compound & symmetry & method & calculated band gap [eV] \\
\hline
orthorhombic Fe5Ga3Ge2 & Cmcm & r2SCAN meta-GGA & 0.00 \\